- β-Si3N4 (P63/m), N on Si's site, charge 0, spin 1/2, about C1 symmetry, nucleus: N with 1 N at 1.41 Å and 2 Si at 1.79 to 1.82 Å, 1.41 Å from the atom with the most spin: HSE06 a_iso(¹⁴N) 5.25 MHz, ¹⁴N dipolar HFCC A_dip (A∥ = A_iso + 2A_dip) 7.95 MHz, ¹⁴N NQCC 5.63 MHz, electric field gradient asymmetry parameter 0.62, N↑ − N↓ in the atom's Voronoi cell 0.135 electrons, net s-electron spin within the atom's projector augmented-wave sphere 0.003 electrons
- wurtzite gallium nitride, N_i-N_i complex, charge +1, spin 1/2, about C1 symmetry, nucleus: N with 2 N at 1.34 to 1.40 Å and 1 Ga at 1.87 Å, part of the defect and with the most spin, mean of 2 alike: HSE06 a_iso(¹⁴N) 24.6 MHz, ¹⁴N dipolar HFCC A_dip (A∥ = A_iso + 2A_dip) 23.1 MHz, ¹⁴N NQCC 4.28 MHz, electric field gradient asymmetry parameter 0.59, N↑ − N↓ in the atom's Voronoi cell 0.378 electrons, net s-electron spin within the atom's projector augmented-wave sphere 0.013 electrons